With HSE06, we obtain for Hf2TiN3(100) [P2_1/m] (5.4 Å thick film) (remark: doubtful: it includes the strain energy of another functional's geometry) a surface energy per unit area of 2.62 J/m^2.

With mBEEF, we obtain for the (100) surface of B5N4P [I-4] (6.0 Å film) a CBM depth below vacuum of 4.03 eV.